Ru2As3P (Pm), Co substituting for Ru (next to 5 As and 1 P), 1 in 8
functional: hybrid DFT (HSE06)
theoretical widest gap near the Fermi level: 0.823 eV
theoretical gap between filled and empty levels: 0.823 eV
net spin moment of the cell: 1 μB
largest spin moment on one atom: 1.203 μB

NaLiPo (P4/nmm), substitutional phosphorus on the polonium site, 1 in 8
functional: DFT (LDA)
remark: doubtful: it includes the strain energy of another functional's geometry
substitution energy: 1.87 eV

MgCu2SnTe4 (I-42m)
functional: M06-SX
theoretical gap between filled and empty levels: 1.152 eV

Sn₄S₃SeTe₄ (P3m1), substitutional bismuth on the tin site (site 1 of 4), 1 in 12
functional: OFR2
density of states within about 0.4 eV of the Fermi level: 0.335 states/eV per atom

RbAu₃Si(112̄0) surface (R3m), 13.6 Å film
functional: DFT-PBEsol
mean distance to the nearest neighbour: 2.580 Å
distance between the film's outermost nuclei: 13.76 Å
shortest distance between two atoms: 2.334 Å

Zr₄Co₇Ge₆ (Im3̄m), neutral cobalt vacancy (4-fold site), 34-atom cell
functional: DFT (r2SCAN)
mean outward shift of the defect site's first shell of neighbours: -0.061 Å
largest shift of a host atom: 0.062 Å

ScZrRuFe (F-43m), (110) surface, 8.9 Å film
functional: DFT-PBEsol
surface energy: 2.24 J/m²

YSc₂Al (P4/mmm), neutral aluminum vacancy, 32-atom cell, from the pure elements
functional: DFT-PBEsol
defect formation energy: 3.23 eV

Cu8Al3 (C2/m)
functional: DFT (r2SCAN)
shortest distance between two atoms: 2.542 Å

In₂Al₂PSb₃ (Pm), substitutional germanium on the antimony site (site 1 of 3), 1 in 12
functional: optB86b-vdW
remark: doubtful: it includes the strain energy of another functional's geometry
substitution energy: 0.28 eV

CdAl₄Sb₄S (R3m)
functional: DFT (r2SCAN)
energy of formation: -0.38 eV per atom

MgSc₂Al₉ (P4/mmm)
functional: DFT-PBEsol
density of states within about 0.4 eV of the Fermi level: 0.384 states/eV per atom

Pb₂Sn₂SSe₃ (P4mm), substitutional bismuth on the selenium site (site 2 of 3), 1 in 12
functional: LC-ωPBE
remark: doubtful
theoretical gap between filled and empty levels: 0.000 eV
net spin moment of the cell: 0.000 μB
largest spin moment on one atom: 0.000 μB

Mo₂SSe₂Te (P3m1), neutral sulfur vacancy, 24-atom cell
functional: r2SCAN+rVV10
mean outward shift of the defect site's first shell of neighbours: -0.004 Å
largest shift of a host atom: 0.075 Å

Ca₃Pd₄Al₄ (I4̄2m), neutral aluminum antisite on the palladium site, 33-atom cell, from the pure elements
functional: optB88-vdW
remark: doubtful: it includes the strain energy of another functional's geometry
defect formation energy: 1.30 eV

LiScI₄ (C2/m), substitutional tellurium on the iodine site (next to 1 Li and 2 Sc), 1 in 24
functional: DFT (LDA)
net spin moment of the cell: 1 μB
largest spin moment on one atom: 0.281 μB

chalcopyrite CuGaS₂ (I4̄2d), substitutional carbon on the sulfur site, 1 in 16
functional: Hartree-Fock
net spin moment of the cell: 0.000 μB
largest spin moment on one atom: 0.660 μB

Sn₃Ge₅ (P4̄m2), neutral hydrogen at an interstitial site, 32-atom cell
functional: DFT-PBEsol
density of states within about 0.4 eV of the Fermi level: 0.134 states/eV per atom

ScPtGe (Pnma), (001) surface, 3.7 Å film
functional: HSE03
remark: doubtful: it includes the strain energy of another functional's geometry
surface energy: 1.64 J/m²

TaNi₇ (P6̄m2), neutral nickel vacancy (site 2 of 3), 24-atom cell
functional: SG4
density of states within about 0.4 eV of the Fermi level: 1.374 states/eV per atom

NpAl₃ (Pm3̄m), neutral neptunium vacancy, 32-atom cell
functional: vdW-DF2
remark: doubtful: the moment doesn't fit the electron count, so bands are partly filled on this k-mesh
net spin moment of the cell: 4.237 μB
largest spin moment on one atom: 3.688 μB

MgCd₅Hg₂Se₈ (Cm)
functional: DFT (r2SCAN)
energy of formation: -0.72 eV per atom

Cd₅Se₄Te (I4̄), neutral selenium vacancy, 30-atom cell, from the pure elements
functional: hybrid DFT (HSE06)
remark: doubtful: it includes the strain energy of another functional's geometry
defect formation energy: 3.10 eV

CaZnAs(010) surface (C2/m), 6.3 Å film
functional: r2SCAN+rVV10
ionization potential: 3.56 eV

Mg5Zr4 (I4/mmm), (101) surface, 7.6 Å film
functional: EAM (force field)
surface energy: 1.29 J/m²

MgZn₃STe₃ (Amm2)
functional: hybrid DFT (HSE06)
theoretical widest gap near the Fermi level: 1.422 eV
theoretical gap between filled and empty levels: 1.422 eV

La₆Cu₃Zn₁₀In₂Ga₉ (P2), far pair
functional: DFT (LDA)
remark: doubtful: it includes the strain energy of another functional's geometry
interaction energy of the pair (negative for attraction): 0.222 eV

LiBa3Ta2O9 (P-3m1), neutral Ba vacancy (site 1 of 2), 30-atom cell, from the pure elements
functional: rMS-RPBEl
remark: doubtful: it includes the strain energy of another functional's geometry
defect formation energy: 9.15 eV

Zr2PtGe2 (P4/mbm), (100) surface, 13.1 Å film
functional: optB88-vdW
density of states within about 0.2 eV of the Fermi level: 0.566 states/eV per atom

Ti₂Ag (I4/mmm), substitutional tantalum on the silver site, 1 in 9
functional: hybrid DFT (HSE06)
density of states within about 0.4 eV of the Fermi level: 0.441 states/eV per atom

La₂Pt₃NiSi₄ (C222), substitutional germanium on the silicon site (site 2 of 3), 1 in 12
functional: DFT (r2SCAN)
lattice constant a: 6.026 Å
lattice constant b: 6.047 Å
lattice constant c: 9.848 Å
mean distance from the doped site to its 4 nearest neighbours: 2.508 Å
change in volume per atom: 0.471 %

Pt₂Ag₅ (C2/m)
functional: MACE-MPA-0 (machine-learned potential)
bulk modulus: 112 GPa